Simulation summary

Substitutional Fe ($\mathrm{Fe_{Si}}$) in diamond cubic Si (No. 227) (charge 0, spin 2, about Cs symmetry, nucleus: Si with 3 Si at 2.33 to 2.37 Å and 1 Fe at 2.39 Å, 2.39 Å from the atom with the most spin, mean of 2 alike) was studied in DFT-HSE06 (remark: the isotropic part lacks core polarization), where its isotropic hyperfine interaction with the ²⁹Si nucleus equals -5.06 MHz and its b(²⁹Si) (A∥ = a + 2b) equals -2.29 MHz.